Within HSE06 (partly with r2SCAN force constants) + T-matrix and Boltzmann transport, Ni_C in 4H-carborundum (4H phase, Ni displaced from the quasi-cubic C site into an interstitial-vacancy-like geometry, +2 charge state, 1×10²⁰ defects per cm³, without phonon-electron scattering, isotropic average) (remark: the same calculation in r2SCAN missed its lab check on dopants that give free carriers; the defect's scattering is probably a little low; from a small supercell, whose images affect the defect strongly) is found to have a lattice thermal conductivity κL at room temperature including only the force-constant perturbation of the defect of 173 W/m·K.